Calculated properties

With r2SCAN+rVV10, we obtain for the reaction AsH3(g) → AsH2* + H* (dissociative adsorption; AsH2 goes to the Ga atom and H to the N atom) at two bonded surface atoms (bare Ga and bare N) on pristine GaN(11-20) (lateral cell size 1.14 nm²) a length of the newly formed As–Ga bond in the product of 2.42 Å and a length of the newly formed H–N bond in the product of 1.02 Å.
Calculations on the reaction AsH3(g) → AsH2* + H* (dissociative adsorption; AsH2 goes to the Ga atom and H to the P atom) at two bonded surface atoms (bare Ga and bare P) on clean (110) surface of GaAs (lateral cell area of 1.35 nm²) with r2SCAN+rVV10 yield an As-Ga bond length of the newly formed bond in the product of 2.54 Å and a H-P bond length of the newly formed bond in the product of 1.42 Å.